| compound | space group | system | method | result |
|---|---|---|---|---|
| Pb2SeO4F2(110) surface | C2/c | thickness t = 8.7 Å | HSE | surface energy 0.2 J/m² |
| Fe5Co4Ge (iron cobalt germanide) | C2/m | (100) facet, thickness t = 5.7 Å | GGA-PBEsol | net spin moment 1.9 μ_B/atom |